Calculated properties

- OSiO(a) → SiO(a) + O(a) on RhAl(110)-Al/Rh: RPBE//rev-vdW-DF2 activation barrier from the adsorbed reactant 1.28 eV
- the reaction CHC* → CH* + C* on Ru(0001) precovered with 3.9 CN per nm², 1.02 nm² cell: rev-vdW-DF2 (remark: this method missed its lab check on clean surfaces' barriers) activation barrier from the adsorbed reactant 1.06 eV, reverse activation barrier from the separately adsorbed products 1.17 eV, energy of the transition state less that on the clean surface, both relative to the gas 0.58 eV
- dissociation step *Al(C2H5)2 → *Al(C2H5) + *C2H5 on the Al-terminated (001) facet of theta-phase CuAl2: optB88-vdW//rev-vdW-DF2 (remark: the same calculation in rev-vdW-DF2 missed its lab check) activation barrier from the adsorbed reactant 0.06 eV
- the reaction CHNH2* → NH2* + CH* on Si-terminated Mo3Si(110): RPBE//rev-vdW-DF2 activation barrier from the adsorbed reactant 0.90 eV
- elementary step CNH2* + * → NH2* + C* on Mo(111): r²SCAN+rVV10//rev-vdW-DF2 (remark: the same calculation in rev-vdW-DF2 missed its lab check) activation barrier from the adsorbed reactant 0.95 eV
- splitting of adsorbed HCN into adsorbed CN and one hydrogen adatom on the nitrogen-terminated (10-11) plane of epsilon-phase TaN: rev-vdW-DF2 (remark: this method missed its lab check) activation barrier from the adsorbed reactant 1.05 eV, energy of the transition state relative to the gas-phase reactant -2.25 eV
- reaction Pt(MeCp)(CH3)2* → Pt(CH3)2* + (MeCp)* on Si-terminated PtSi(011) (axes b < a < c): RPBE//rev-vdW-DF2 (remark: the barrier may be far too high, as the path may not begin at the reactant's lowest pose) activation barrier from the adsorbed reactant 0.36 eV
- decomposition of surface-bound CH3CH2CH2CH2 to surface-bound CH3CH2CHCH2 and hydrogen adatom on Ir(211): rev-vdW-DF2 (remark: this method missed its lab check) activation barrier from the adsorbed reactant 0.17 eV
- Ir(CH2CHCH)(ads) → Ir(ads) + CH2CHCH(ads) on IrSi(011) (Si termination, axis order b < a < c): optB88-vdW//rev-vdW-DF2 (remark: the same calculation in rev-vdW-DF2 missed its lab check; the surface itself rearranges) activation barrier from the adsorbed reactant 1.00 eV
- CH2C(C)CCH* dissociation to CH2CC* + CHC* over the Ru/Si-terminated CsCl-type RuSi(110) slab: optB88-vdW//rev-vdW-DF2 (remark: the same calculation in rev-vdW-DF2 missed its lab check) activation barrier from the adsorbed reactant 1.33 eV
- the reaction Ti(NH)I3* → TiI3* + NH* on N/Ti-terminated TiN(100): optB88-vdW//rev-vdW-DF2 (remark: the same calculation in rev-vdW-DF2 missed its lab check) activation barrier from the adsorbed reactant 2.58 eV
- reaction acac* → CH3C(O)CC(CH3)O* + H* on Al-terminated RuAl(100), acac: acetylacetonate: RPBE//rev-vdW-DF2 activation barrier from the adsorbed reactant 0.83 eV
- the reaction Mo(NH2)(HI)* → Mo(NH2)* + HI* on Mo/N-terminated β-Mo2N(001): r²SCAN+rVV10//rev-vdW-DF2 (remark: the same calculation in rev-vdW-DF2 missed its lab check) activation barrier from the adsorbed reactant 0.38 eV
- decomposition of adsorbed CHCHCHCC to adsorbed CHCHCC and adsorbed CH on the Cu(111) surface: r²SCAN+rVV10//rev-vdW-DF2 (remark: the same calculation in rev-vdW-DF2 missed its lab check) activation barrier from the adsorbed reactant 1.65 eV
- the reaction AlH(N(CH3)3)* → Al(N(CH3)3)* + H* on Al/Ir-terminated IrAl(110): rev-vdW-DF2 (remark: this method missed its lab check; a bond is so stretched that an adsorbate may be little more than its pieces) activation barrier from the adsorbed reactant 0.08 eV
- dissociation of adsorbed SiCl3I into SiCl3* and I* on Si-terminated t-MoSi2(112) (tetragonal): rev-vdW-DF2 (remark: this method missed its lab check) activation barrier from the adsorbed reactant 0.38 eV, energy of the transition state relative to the gas-phase reactant -0.14 eV
- dissociation of adsorbed SiH3N(CH3)2 into SiH2N(CH3)2* and H* on Si-terminated NiSi2(111): rev-vdW-DF2 (remark: this method missed its lab check) activation barrier from the adsorbed reactant 0.28 eV, energy of the transition state relative to the gas-phase reactant -0.65 eV
- dissociation of adsorbed HCN into CN* and H* on Si-terminated t-WSi2(112) (tetragonal): r²SCAN+rVV10//rev-vdW-DF2 (remark: the same calculation in rev-vdW-DF2 missed its lab check; the surface itself rearranges) activation barrier from the adsorbed reactant 1.39 eV
- the reaction NO* → N* + O* on Si-terminated TaSi2(10-12): r²SCAN+rVV10//rev-vdW-DF2 (remark: the same calculation in rev-vdW-DF2 missed its lab check; the surface itself rearranges) activation barrier from the adsorbed reactant 0.32 eV
- reaction Al(iPr-amd)I2* → Al(iPr-amd)I* + I* on Al/Co-terminated CoAl(110), iPr-amd: N,N'-diisopropylacetamidinate: r²SCAN+rVV10//rev-vdW-DF2 (remark: the same calculation in rev-vdW-DF2 missed its lab check; an adsorbate has partly split; the program warned about an electronic state; the slab's lower magnetic state isn't used) activation barrier from the adsorbed reactant 0.29 eV
- CNH2(a) → CNH(a) + H(a) on HfN(100)-Hf/N: RPBE//rev-vdW-DF2 (remark: the program warned about an electronic state) activation barrier from the adsorbed reactant 0.67 eV
- RhCl(CO)2(a) → RhCl(CO)(a) + CO(a) on oxygen-precovered rhodium (111) at 6.0 O nm⁻², in-plane cell area 1.01 nm²: RPBE//rev-vdW-DF2 (remark: the barrier may be too high, as the path starts above the reactants' lowest state) activation barrier from the adsorbed reactant 0.67 eV, energy of the transition state relative to the gas-phase reactant -0.36 eV, energy of the transition state less that on the clean surface, both relative to the gas 1.30 eV
- the reaction TaCp(CO)4* → Ta(cyclo[CCHCHCHCH])(CO)4* + H* on Al-terminated Al3Ta(110): rev-vdW-DF2 (remark: this method missed its lab check) activation barrier from the adsorbed reactant 1.55 eV, energy of the transition state relative to the gas-phase reactant 0.69 eV
- the reaction CH3N(CH2)CH2CH(CH3)O* → CH3N(CH)CH2CH(CH3)O* + H* on Ni(111): RPBE//rev-vdW-DF2 activation barrier from the adsorbed reactant 0.72 eV